## TaWO5 [C2/c]
r2SCAN+U results
volume: 12.2 Å³/atom

## ilmenite-type MgSnO3 [R-3], (0001) surface
r²SCAN results
ionization potential: 6.22 eV

## beta-NiC2O4
r2SCAN+U results
shear modulus: 48 GPa
Young's modulus: 116 GPa

## MgAs2O4 [P42/mbc], (110) surface
r²SCAN results
surface energy: 0.36 J/m2

## RbScS2 [P63/mmc]
r²SCAN results
bulk modulus: 52 GPa

## defect chalcopyrite HgAl2Te4
r2SCAN+rVV10 results
lattice thermal conductivity in its best direction at 300 K by the Boltzmann equation in r2SCAN: 1.92 W/(m K)

## Hf3Te2 [I4/mmm]
r2SCAN+rVV10, at 300 K with vibrations results
volume at 300 K with vibrations by r2SCAN: 25.00 Å³ per atom

## FePd15Cu4 [P4/mmm]
r²SCAN results
shear modulus: 56 GPa
Young's modulus: 151 GPa

## AgCdAlTe3 (100) surface [C222]
r²SCAN results
surface energy: 0.32 J/m2

## Sr2CuN2 [I4/mmm]
r²SCAN results
bulk modulus: 75 GPa

## NiVF6 [R-3]
r2SCAN+U results
bulk modulus: 31 GPa

## GaSi2O6 [P-1]
r2SCAN+rVV10 results
bulk modulus: 67 GPa